First-principles data

PBEsol on HSE06 geometries predicts that the Al$_{\mathrm{La}}$–Al$_{\mathrm{La}}$ complex in A-type lanthana (charge +1, spin 1/2, about C1 symmetry, nucleus: La with 7 O at 2.31 to 2.75 Å, 2.75 Å from the atom with the most spin) (remark: the isotropic part lacks core polarization) has a ¹³⁹La isotropic hyperfine coupling constant of -25.4 MHz and an anisotropic ¹³⁹La hyperfine coupling constant b (A∥ = a + 2b) of 16.8 MHz. r²SCAN on HSE06 geometries gives F on O's site next to La on Zr's site in monoclinic ZrO2 (space group P21/c) (charge +1, spin 1/2, on the O site with 3 Zr at a mean 2.09 Å, about C1 symmetry, nucleus: La with 6 O at 2.29 to 2.44 Å and 1 F at 2.32 Å, part of the defect, 2.36 Å from the atom with the most spin) (remark: a lower, rearranged state exists; the isotropic part lacks core polarization) a ¹³⁹La isotropic hyperfine coupling constant of 128 MHz and an anisotropic ¹³⁹La hyperfine coupling constant b (A∥ = a + 2b) of 42.5 MHz.